[HSE12] In6P2As3Sb (P2/m), neutral Sb-on-P antisite defect, supercell of 24 atoms: D(E) averaged from about 0.4 eV below to about 0.4 eV above E_F = 0.363 states/eV per atom
[TPSS] TaNbWMo (Cmmm): D(E) averaged from about 0.4 eV below to about 0.4 eV above E_F = 0.724 states/eV per atom
[optB88-vdW] Hf2ZrTi3N6 (P3m1): D(E) averaged from about 0.4 eV below to about 0.4 eV above E_F = 0.331 states/eV per atom
[hybrid DFT (HSE06)] Sn4SbAs2 (I-42m), substitutional In impurity at the Sb site, 1 out of 5: D(E) averaged from about 0.4 eV below to about 0.4 eV above E_F = 0.236 states/eV per atom
[DFT-LDA] PuOsB4 (Cmmm), neutral Pu monovacancy, supercell of 24 atoms (remark: not the ground state): D(E) averaged from about 0.4 eV below to about 0.4 eV above E_F = 0.779 states/eV per atom, spin polarization near the Fermi level = 72.98 %, total spin magnetic moment of the cell = 12.79 μB, maximum spin magnetic moment on a single atom = 3.986 μB
[sX-LDA] L12 TiIr3 (Pm-3m), Pd substituting for Ir, 1 in 24: D(E) averaged from about 0.4 eV below to about 0.4 eV above E_F = 0.521 states/eV per atom
[r2SCAN+rVV10+SOC] Ta2W2Ir (I4/mmm): D(E) averaged from about 0.4 eV below to about 0.4 eV above E_F = 0.698 states/eV per atom
[AM05] Mg2Sc6C (Fm-3m), neutral N interstitial, 36-atom cell (remark: doubtful: the average over energy may be far from the value at the Fermi level itself, and can even change the other way): D(E) averaged from about 0.4 eV below to about 0.4 eV above E_F = 1.102 states/eV per atom